Calculated properties

[r²SCAN] Ca7Si16O39 [R3] (remark: without LO-TO splitting): maximum zone-center phonon frequency (no LO-TO splitting) = 1248 cm-1